Computed values

a single N adatom on bare anatase TiO2(101) by transition-state theory on rev-vdW-DF2 with r2SCAN+rVV10's prefactor (remark: the same calculation in r2SCAN+rVV10 missed its lab check on barriers; it may desorb before it hops) => site-to-site jump frequency per path along the second-easiest direction at 25 °C 4.4e-30 s⁻¹, site-to-site jump frequency per path along the second-easiest direction at 100 °C 1.7e-21 s⁻¹, site-to-site jump frequency per path along the second-easiest direction at 250 °C 1.1e-11 s⁻¹, site-to-site jump frequency per path along the second-easiest direction at 400 °C 2.9e-06 s⁻¹
one adsorbed Zn atom on an Rh(110) substrate by transition-state theory on PBEsol (remark: the same calculation in r2SCAN+rVV10 missed its lab check on barriers) => site-to-site jump frequency per path along the second-easiest direction at 25 °C 1.7e-07 s⁻¹, site-to-site jump frequency per path along the second-easiest direction at 100 °C 0.0013 s⁻¹, site-to-site jump frequency per path along the second-easiest direction at 250 °C 36 s⁻¹, site-to-site jump frequency per path along the second-easiest direction at 400 °C 10000 s⁻¹
single molybdenum adatom on Cu(100) whose surface layer is a quarter Cr by transition-state theory on RPBE with PBEsol's prefactor (remark: not checked against measurements; functionals disagree on its spin; the added element's arrangement is assumed) => site-to-site jump frequency per path along the second-easiest direction at 25 °C 6.7e-05 s⁻¹, site-to-site jump frequency per path along the second-easiest direction at 100 °C 0.17 s⁻¹, site-to-site jump frequency per path along the second-easiest direction at 250 °C 1300 s⁻¹, site-to-site jump frequency per path along the second-easiest direction at 400 °C 180000 s⁻¹
a single Na adatom on W(100) by transition-state theory on r2SCAN+rVV10 (remark: this method missed its lab check on barriers; the program warned about an electronic state; the slab's magnetism may be an artefact; only a scale, as the barrier is under 3 kT) => site-to-site jump frequency per path along the second-easiest direction at 250 °C 1.2e+11 s⁻¹, site-to-site jump frequency per path along the second-easiest direction at 400 °C 2.3e+11 s⁻¹